Computed values

HSE gives La2Cu2SO3 in R-3m, no. 166 a strong optical absorption onset E_onset at 10 μm⁻¹ of 3.918 eV, a reflectance at 589 nm of 14.96 %, a refractive index at 589 nm of 2.262, a k at 589 nm of 0.000, a refractive index at 193 nm of 2.265 and a k at 193 nm of 0.985.

GGA-PBEsol gives BaSrGeAs2 in P21, no. 4 a strong optical absorption onset E_onset at 10 μm⁻¹ of 1.218 eV, a reflectance at 589 nm of 41.33 %, a refractive index at 589 nm of 3.683, a k at 589 nm of 1.783, a refractive index at 193 nm of 1.266 and a k at 193 nm of 2.008.

revPBE0 predicts that Cu4TiTe4 in I-42m, no. 121 has a strong optical absorption onset E_onset at 10 μm⁻¹ of 2.715 eV, a reflectance at 589 nm of 31.23 %, a refractive index at 589 nm of 3.534, a k at 589 nm of 0.000, a refractive index at 193 nm of 2.804 and a k at 193 nm of 2.151.

r²SCAN+rVV10 predicts that MgP4 in P21/c, no. 14 has a strong optical absorption onset E_onset at 10 μm⁻¹ of 2.498 eV, a reflectance at 589 nm of 31.76 %, a refractive index at 589 nm of 3.558, a k at 589 nm of 0.280, a refractive index at 193 nm of 2.220 and a k at 193 nm of 2.722.

HSE gives CdAl4P4S in Cm, no. 8 a strong optical absorption onset E_onset at 10 μm⁻¹ of 4.021 eV, a reflectance at 589 nm of 22.10 %, a refractive index at 589 nm of 2.774, a k at 589 nm of 0.000, a refractive index at 193 nm of 2.178 and a k at 193 nm of 2.765.

r²SCAN gives Cd2TaNbO7 in Cm, no. 8 a strong optical absorption onset E_onset at 10 μm⁻¹ of 4.228 eV, a reflectance at 589 nm of 11.78 %, a refractive index at 589 nm of 2.045, a k at 589 nm of 0.000, a refractive index at 193 nm of 2.228 and a k at 193 nm of 0.793.

LC-ωPBE predicts that IrRh3P8 in P1, no. 1 has a strong optical absorption onset E_onset at 10 μm⁻¹ of 5.958 eV, a reflectance at 589 nm of 25.19 %, a refractive index at 589 nm of 3.015, a k at 589 nm of 0.000, a refractive index at 193 nm of 4.500 and a k at 193 nm of 0.823.

HSEsol predicts that In2Ga2Te3S3 in Cm has a strong optical absorption onset E_onset at 10 μm⁻¹ of 2.173 eV, a reflectance at 589 nm of 31.27 %, a refractive index at 589 nm of 3.494, a k at 589 nm of 0.373 and a refractive index at 193 nm of 1.889.

GGA-PBEsol predicts that SrGa2S4 in I422, no. 97 has a strong optical absorption onset E_onset at 10 μm⁻¹ of 3.481 eV, a reflectance at 589 nm of 20.79 %, a refractive index at 589 nm of 2.676, a k at 589 nm of 0.000, a refractive index at 193 nm of 2.315 and a k at 193 nm of 2.274.

HSE predicts that Hg2V2O7 in C2/m, no. 12 has a strong optical absorption onset E_onset at 10 μm⁻¹ of 3.466 eV, a reflectance at 589 nm of 15.29 %, a refractive index at 589 nm of 2.284, a k at 589 nm of 0.000, a refractive index at 193 nm of 2.345 and a k at 193 nm of 1.339.

Measurements on Mg2Si (Fm-3m) find a refractive index of 4 (at 550 nm, approximate value). SCAN gives antifluorite Mg2Si a strong optical absorption onset E_onset at 10 μm⁻¹ of 2.405 eV, a reflectance at 589 nm of 44.02 %, a refractive index at 589 nm of 4.943, a k at 589 nm of 0.033 and a k at 193 nm of 2.210.

HSE predicts that BaSrIn4O8 in Pm, no. 6 has a strong optical absorption onset E_onset at 10 μm⁻¹ of 4.820 eV, a reflectance at 589 nm of 9.205 %, a refractive index at 589 nm of 1.871, a k at 589 nm of 0.000, a refractive index at 193 nm of 2.192 and a k at 193 nm of 0.401.